Computed values

SrCaPt$_3$O$_8$ in R3m, No. 160, under uniaxial strain of -2.4% in the [11$\bar{2}$0] direction, other dimensions fixed / HSE06@PBE / calculated band gap E$_g$: 2.57 eV